First-principles data

When LaHfSe3 [C2/m] is calculated with r²SCAN+rVV10, the calculated band gap is 0.00 eV. We ran r²SCAN on GdAcV2O8 [No. 119] and found that its electron mass (in the ab plane) is 1.4 m_e and its electron mass (along c) is 1.1 m_e. We ran r²SCAN+rVV10 on MgICl [No. 12] and found that its mean Bader basin volume (Mg) is 6.0 Å³, its mean Bader basin volume (I) is 47.4 Å³ and its mean Bader basin volume (Cl) is 31.5 Å³. We ran r²SCAN on Pt6B [No. 70] and found that its resistivity times mean free path along worst axis is 9.02 ×10⁻¹⁶ Ω m². When Y3Zn9Al2 [No. 71] is calculated with r²SCAN, the mean Bader basin volume (Y) is 16.0 Å³, the mean Bader basin volume (Zn) is 18.9 Å³ and the mean Bader basin volume (Al) is 14.8 Å³. We ran r²SCAN+rVV10 on C4H6CoN14 [No. 2] and found that its electrons per atom (filled shells, H 1s) is 0.6 and its band centre from the valence band top (filled shells, H 1s) is -7.34 eV. We ran r²SCAN on CaTiO3 [No. 167] and found that its electron effective mass is 0.86 m_e. When Hf6Co5Ir [No. 71] is calculated with r²SCAN, the magnetisation is 0.34 T and the spin polarisation at Fermi level is 62 %. When Sc5Ir6In [No. 71] is calculated with r²SCAN, the shear modulus is 86.3 GPa, the Young's modulus is 224 GPa, the Poisson ratio is 0.30, the density is 12.5 g/cm³, the hydrostatic bulk modulus is 184 GPa and the universal anisotropy index is 0.12. When LiPbGdSe3 [C2/m] is calculated with r²SCAN+rVV10, the volume is 25.3 Å³/atom. We ran r²SCAN on Sc3Mg2Ni2 [No. 65] and found that its mean Bader basin volume (Sc) is 15.2 Å³, its mean Bader basin volume (Mg) is 22.6 Å³ and its mean Bader basin volume (Ni) is 22.6 Å³. We ran r²SCAN on MgPd5Sb [No. 123] and found that its permittivity at 633 nm (ε1) is -8.0 and its permittivity at 633 nm (ε2) is 21. When Ti2Zn2Al7 [No. 12] is calculated with r²SCAN, the reflectance (450 nm) is 55 %, the reflectance (550 nm) is 56 %, the reflectance (633 nm) is 58 % and the reflectance (650 nm) is 58 %. We ran r²SCAN on Sc2TiGaC [P4/mmm] and found that its states at the Fermi level per eV per atom of its element (Sc 3d) is 0.44, its states at the Fermi level per eV per atom of its element (Ti 3d) is 1.22, its states at the Fermi level per eV per atom of its element (Ga 4s) is 0.003, its states at the Fermi level per eV per atom of its element (Ga 4p) is 0.014 and its states at the Fermi level per eV per atom of its element (C 2p) is 0.049. When UCoAl [No. 189] is calculated with r²SCAN, the resistivity times mean free path along worst axis is 31.7 ×10⁻¹⁶ Ω m² and the spin polarisation of current is -72 %. We ran r²SCAN+rVV10 on C20H15NO [No. 2] and found that its electron density of states mass is 6.0 m_e, its effective density of conduction states at 300 K is 3.7e+20 per cm³, its distance to the next conduction band is 0.23 eV, its hole mass is 14 m_e, its hole density of states mass is 8.8 m_e and its effective density of valence states at 300 K is 6.5e+20 per cm³.